HSE06//r²SCAN+rVV10 gives Si(100)-(2×1), with one OH and one H on each dimer, and every OH on the same side of the row, after replacing 0.8 OH per nm² by Cl (1.18 nm² cell) (remark: r2SCAN+rVV10 missed its lab check on level shifts) a vacuum level offset between the modified and unmodified surfaces (modified minus unmodified), referenced to the bulk-like region of the slab of 0.39 eV.
r²SCAN+rVV10 gives hydroxylated α-Al2O3(0001) (15.3 nm⁻² bridging OH) with 2.9 nm⁻² adsorbed HCl (surface area of 1.37 nm² per cell) a vacuum level offset between the modified and unmodified surfaces (modified minus unmodified), referenced to the bulk-like region of the slab of 2.63 eV.
HSE06//r²SCAN+rVV10 predicts that a rearranged amorphous SiO2 surface with free OH at an adsorbed HCl coverage of 2.8 nm⁻² (surface area of 1.45 nm² per cell) (remark: a rebuilt layer, which a real surface needn't reach; one patch of a glass that a learned potential made) has a vacuum level offset between the modified and unmodified surfaces (modified minus unmodified), referenced to the bulk-like region of the slab of 0.44 eV.
r²SCAN+rVV10 gives AlN(10-10), with one OH on each top Al and one H on each top N, after replacing 4.3 OH per nm² by F (surface area of 0.93 nm² per cell) (remark: the starting surface has a lower form) a vacuum level offset between the modified and unmodified surfaces (modified minus unmodified), referenced to the bulk-like region of the slab of 1.00 eV.
r²SCAN+rVV10 gives HfO2 (amorphous, initially bare) after 2-for-1 substitution of Br for O at 0.8 O sites per square nanometer (surface area of 1.20 nm² per cell) (remark: one patch of a glass that a learned potential made) a vacuum level offset between the modified and unmodified surfaces (modified minus unmodified), referenced to the bulk-like region of the slab of 0.52 eV.